Computed values

Compound & Space group & Case & Method & Result \\
\hline
PtAg$_{3}$ & No. 221 & biaxially strained by +1% in the (111) plane & r2SCAN+SOC & mean density of states in a window of roughly ±0.2 eV centred on E$_{F}$ 0.301 states/eV per atom; mean magnitude of the group velocity on the Fermi surface 8.973 10⁵ m/s; strain energy 2.153 meV per atom; average in-plane stress (tensile positive) 2.029 GPa \\
Ru7Rh & Fmm2 & - & GGA-PBEsol & calculated VBM–CBM gap 0.00 eV \\
TaRh2Ru & P4/mmm & - & PET-OMat-S (machine-learned potential) & Hill-averaged shear modulus G$_{H}$ 133.9 GPa; Young's modulus (Voigt–Reuss–Hill average) 342.0 GPa; C$_{11}$ 360.7 GPa; C$_{12}$ 212.5 GPa; C$_{13}$ 192.3 GPa; C$_{33}$ 386.1 GPa \\
Nb$_{2}$Ru$_{3}$Co & No. 166 & using the Nb$_{2}$Fe$_{3}$Co cell parameters & AM05 & mean density of states in a window of roughly ±0.2 eV centred on E$_{F}$ 0.988 states/eV per atom \\